Calculated properties

Calculations on the gas-phase DEA reaction HfCl3(NH2) + e⁻ → HfCl2(NH2)⁻ + Cl with PBE0-D3(BJ)//ωB97X-D3(BJ) (remark: not checked against measurements) yield a thermodynamic threshold energy at 0 K of 4.39 eV. Calculations on Cl_i migration in Ru (P63/mmc, No. 194) with DFT (r2SCAN) (remark: not checked against measurements; the small cell strains the interstitial, raising its energy; the small cell strains the saddle, raising its energy) yield an E_m (3D diffusion, without ZPE) of 0.89 eV and a migration energy for three-dimensional diffusion including zero-point energy of 0.88 eV. With HSE06 ΔSCF on r²SCAN+rVV10 geometries, we obtain for a C atom (in C8H23HfN4; bonded to 3 H and N; C-N 1.47 Å; one of 2 alike) of the adsorbed product of the step O-Hf(NEtMe)3* + Me2NNH2 → O-Hf(NEtMe)2(NHNMe2)* + HNEtMe (earlier: Hf(NEtMe)4 binds at O-H and loses NEtMe as HNEtMe) on α-cristobalite SiO2(101) slab with single (Q3) silanols at a coverage of 4.9 nm⁻² (coverage 0.61 × 10¹⁴ cm⁻²) (remark: not checked against measurements; the product may have lower forms) a core-level C 1s binding-energy shift (relative to C bonded to 3 H and N in gaseous Me2NNH2) of -0.04 eV. Calculations on one impact of a neutral 8 eV He atom on clean W(100) (incidence ⊥ surface, top-layer W 0.81 Å off the incident axis, another W 1.67 Å off it at depth 1.5 Å, slab T = 0 K, depth from the top host atom (+ below, − above)) with r²SCAN molecular dynamics (remark: one trajectory, not a mean) yield an instantaneous depth of the bombarding particle 0.7 fs into the trajectory of -3.42 Å, an instantaneous depth of the bombarding particle 4 fs into the trajectory of -2.77 Å, an instantaneous depth of the bombarding particle 7.3 fs into the trajectory of -2.12 Å, an instantaneous depth of the bombarding particle 10.7 fs into the trajectory of -1.47 Å, an instantaneous depth of the bombarding particle 14.6 fs into the trajectory of -0.94 Å and an instantaneous depth of the bombarding particle 15.3 fs into the trajectory of -0.91 Å. With r²SCAN+rVV10, we obtain for the reaction O(surface) + H2S(g) → S(surface) + H2O(g) on initially bare anatase TiO2(101), after replacing 1.7 O per nm² by S (surface area of 1.16 nm² per cell) (remark: not checked against measurements) an average reaction energy from zero to this coverage of 0.21 eV and an interval-averaged reaction energy (coverage from 0.9/nm² to the current coverage) of 0.20 eV. With hybrid DFT (HSE06), we obtain for oxygen vacancy defect in an amorphous HfO2 capacitor with top and bottom Pt(111) electrodes (in amorphous HfO2, 9.4 Å from the outermost electrode layer at interface 1, site with 4 Hf nearest neighbours, areal density 9.9×10¹³ cm⁻²) (remark: one site in one model; includes a wider rearrangement of the stack; a lone defect's would differ; run without spin; not checked against measurements) an E_form (E_F = electrode Fermi level, μ referenced to molecular O2) of 2.25 eV and an energy change on transferring O from this site to an interstitial site within the gate metal (negative if favorable) of 3.20 eV. With RPBE, we obtain for off-center N_Si in Hf2Si (I4/mcm, No. 140) (remark: not checked against measurements) a formation energy relative to the most stable N site in the extreme Hf-rich limit, where a native defect has zero formation energy of 0.00 eV, a formation energy relative to the most stable N site in the extreme Si-rich limit, where a native defect has zero formation energy of 3.76 eV and a formation energy above that of the most favorable N site, for chemical potentials at the middle of their allowed range of 1.74 eV. With ωB97M-V//PBE0-D3(BJ), we obtain for the gas-phase reaction GeMe3(NH2) → GeMe3 + NH2 (remark: not checked against measurements) a bond-breaking enthalpy at 298 K of 370.5 kJ/mol, a Gibbs free energy of reaction at 298 K and 1 bar of 324 kJ/mol, a Gibbs free energy of reaction at 500 K and 1 bar of 293 kJ/mol and a Gibbs free energy of reaction at 700 K and 1 bar of 262 kJ/mol. Calculations on interstitial H in a stack of amorphous SiO2 between Ru(0001) electrodes with 1.1 more O per nm² (3.2 Å inside the electrode from interface 2, 10.5×10¹³ per cm²) with hybrid DFT (HSE06) (remark: one site in one model; run without spin) yield a Bader partial charge of H of -0.21 e. Calculations on the breaking of the silicon-silicon bond in SiH2(OH)-Si(OH)3 (a molecular model of silicon) by the OH⁻ ion in water (extra explicit waters: 3, etchant: 1 M, mechanism: associative) with B3LYP-D4/C-PCM (remark: this method missed its lab check) yield a ΔG at 25 °C from the lower to the upper of the two points defining the ωB97M-V barrier of 74.6 kJ/mol. With DFT (r2SCAN), we obtain for an O atom (neighbours Zn at 1.87 Å (which has 4 O), In at 2.03 Å (4 O), In at 2.09 Å (4 O); 2.02 Å from the defect) at an O vacancy holding one H (charge 0; as H on metal; the missing O was bonded to 3 In and 1 Zn; nearest metals In at 1.8 Å, Zn at 2.2 Å, In at 2.5 Å, In at 2.7 Å and In at 2.8 Å) in low-density a-InGaZnO4 model with ρ = 5.53 g·cm⁻³ (remark: not checked against measurements; a learned potential made the glass; it may ionize in a larger cell; this form is never the stable one in HSE06) a ¹⁷O a_iso of -33.1 MHz, a smallest-magnitude ¹⁷O A-tensor principal component of -22.7 MHz, a principal value of A(¹⁷O) with the second-largest magnitude of -23.0 MHz and a ¹⁷O hyperfine principal value (largest in magnitude) of -53.4 MHz. Calculations on the reaction O-H* + Hf(NMe2)4 → O-Hf(NMe2)3* + HNMe2 (Hf(NMe2)4 = tetrakis(dimethylamido)hafnium) at a full inhibitor layer of ethanol (bound by EtOH + OH* → C2H5O* + H2O; 5.4 per nm²) on non-crystalline Al2O3 with 7.2 surface OH groups per square nanometer (A = 1.11 nm² per cell) with rev-vdW-DF2//r²SCAN+rVV10 (remark: not checked against measurements; a surface atom is drawn up, over an unknown barrier; from a constrained structure, not a true saddle; one patch of a glass that a learned potential made; the slab has a lower form; the top may be a constrained point on the way into the layer) yield a TS energy relative to separated reactants of 0.75 eV. Calculations on perovskite SrZrO3:Ba (6 Ba_Sr per 8 f.u.) (single SQS realization in space group P21/m, no external stress, a ≤ b ≤ c in the pseudocubic frame) with PBEsol on r²SCAN+rVV10 geometries (remark: this method missed its lab check; its symmetry isn't settled) yield an aa component of the electronic dielectric tensor of 4.86, an ion-clamped dielectric constant along b of 4.86 and an ε_∞ along c of 4.93. Calculations on layered hexagonal GaN alloyed with Gd (16.7% of the cation sublattice), flat layers imposed (in-plane lattice fixed to that of wurtzite (0001) at -3% biaxial strain, one Ga40Gd8N48 special quasirandom structure) with HSE06 on r²SCAN+rVV10 geometries (remark: not checked against measurements) yield an energy relative to the wz film of 515.6 meV per formula unit. With ωB97M-V//ωB97X-D3(BJ), we obtain for gaseous Ta(NtBu)(NMe2)3 (name: (tert-butylimido)tris(dimethylamido)tantalum) (remark: not checked against measurements) a vertical ionisation energy (VIE) of 7.42 eV and an adiabatic ionization energy of 7.10 eV. With DFT-PBEsol, we obtain for polar orthorhombic (Pca21) Hf0.5Zr0.5O2 with Sr on 3.12% of the cation sites and compensating vacancies on 1.56% of the O sites ((001) film at +3% biaxial strain, one quasi-random Zr16Hf15SrO63 cell, single domain, axis 1 the long one and 3 along the polarization as counted from fluorite) (remark: not checked against measurements) a stiffness coefficient C44 of 72 GPa, a stiffness coefficient C55 of 38 GPa and a stiffness coefficient C66 of 77 GPa.